Compound, Space group, System, experimental value, Theory, Remark, Calculated electronic band gap [eV]
orthorhombic MgRhZn, No. 38, (100)-plane biaxial strain: +3%, -, r2SCAN+rVV10, -, 0.00
triclinic Ba2Sr2Ti2Te7Se, No. 1, at 6 GPa, -, r2SCANh, -, 1.03
rhombohedral RbCsBr2, No. 166, -, -, DFT-HSE06, -, 5.39
rhombohedral Al2NP, No. 160, (0001)-plane biaxial strain: -2.4%, -, SCAN+rVV10, -, 0.00
In3GaAlP5, Cm, -, -, r2SCAN+D3(BJ)-ATM, -, 1.63
monoclinic Sr2PbSiCl2, No. 15, -, -, HISS, -, 0.00
TaVC, Cm, -, -, HISS, -, 0.00
Au3Cu, Cmmm, -, "Au3Cu (ordered L1_2, Pm-3m): band gap 0 eV (metallic, no gap)", HSE03, -, 0.00
K2RbScI6, R3, -, -, r2SCAN0, -, 4.83
trigonal LaSc2Al3N6, No. 156, at the lattice parameters of YSc2Al3N6, -, DFT-HSE06, -, 0.00
cubic Zr6CdAg, No. 200, -, -, DFT-HSE06, -, 0.00
monoclinic Cu2HgSnSe3Te, No. 8, -, -, HISS+SOC, doubtful, 0.48